According to LDA, In2ScGaZn2O8 (space group No. 6) (remark: doubtful: it includes the strain energy of another functional's geometry) has an InGaZnO4–InScZnO4 mixing energy (R3m endmembers as reference) of 1.126 meV atom⁻¹.